DFT results

B4P3N (Imm2); M06-SX (remark: doubtful: it includes the strain energy of another functional's geometry); energy of mixing from BN and BP in the Fmm2 structure: 193.6 meV/atom